{"formula": "Y3PdCu2", "sg": "P4/mmm, No. 123", "xc": "DFT (r2SCAN)", "density of states N(E) averaged over approximately EF ± 0.2 eV [states/eV per atom]": 0.717, "direction-averaged Drude plasma frequency [eV]": 4.961, "ħω_p,ab [eV]": 5.292, "intraband plasma energy for polarisation parallel to the c axis [eV]": 4.222, "ρ × λ (directional average) [10⁻¹⁶ Ω m²]": 11.14, "resistivity–mean free path product in the basal plane [10⁻¹⁶ Ω m²]": 9.956}